* ZnGa2SeS3 (#8): HSE06 highest Γ-point phonon frequency of the simulation cell 353.9 cm-1, mixing enthalpy with respect to I-42m ZnGa2Se4 and I-42m ZnGa2S4 4.157 meV atom⁻¹
* Ga2Se3 (#8): r2SCAN highest Γ-point phonon frequency of the simulation cell 306.8 cm-1
* SnGe3O4 (#146): PET-OMat-S (machine-learned potential) highest Γ-point phonon frequency of the simulation cell 454.5 cm-1, mixing enthalpy with respect to P213 SnO and P213 GeO -9.865 meV atom⁻¹
* LaInGaAl2 (#63): BEEF-vdW (remark: doubtful: the differences between the cells may be largely numerical noise or rounding) highest Γ-point phonon frequency of the simulation cell 291.1 cm-1
* Cd2ZnSe2Te (#44): r2SCAN highest Γ-point phonon frequency of the simulation cell 196.3 cm-1
* Fe3IrN (Pm-3m): PET-OMat-S (machine-learned potential) highest Γ-point phonon frequency of the simulation cell 526.2 cm-1
* RaBe2As2 (#139): PET-MAD-S 1.6 (machine-learned potential) highest Γ-point phonon frequency of the simulation cell 516.7 cm-1
* wurtzite AlP (#186): PBEsol highest Γ-point phonon frequency of the simulation cell 432.9 cm-1
* TiRu2Al (#166), using the MnRu2Al cell parameters: PET-OMat-S (machine-learned potential) highest Γ-point phonon frequency of the simulation cell 352.1 cm-1
* BaSrMnWO6 (#216): r2SCAN highest Γ-point phonon frequency of the simulation cell 826.5 cm-1, largest local spin magnetic moment μ_spin 4.320 μB
* Mg2TeSe (#123): r2SCAN highest Γ-point phonon frequency of the simulation cell 241.1 cm-1, mixing enthalpy with respect to Fm-3m MgSe and Fm-3m MgTe 57.17 meV atom⁻¹
* CsTaOBr3Cl (#1): r2SCAN highest Γ-point phonon frequency of the simulation cell 628.2 cm-1, mixing enthalpy with respect to C2 CsTaOCl4 and C2 CsTaOBr4 -3.179 meV atom⁻¹
* CdZn2S2Se (#44): SevenNet-l3i5 (machine-learned potential) highest Γ-point phonon frequency of the simulation cell 286.3 cm-1
* Na3Ca3AsSb2 (#189): HSE06 highest Γ-point phonon frequency of the simulation cell 228.8 cm-1
* BiSb3Te6 (#8): rVV10 highest Γ-point phonon frequency of the simulation cell 154.6 cm-1, mixing enthalpy with respect to R3m Bi2Te3 and R3m Sb2Te3 0.859 meV atom⁻¹
* BaSb2Bi (#12): r2SCAN highest Γ-point phonon frequency of the simulation cell 161.9 cm-1